Computed values

cubic Si (111) on top of orthorhombic YF3 (101) | r2SCAN+rVV10 with HSE06 band edges | VBO (Si − YF3) 7.14 eV | CBO (Si − YF3) -2.06 eV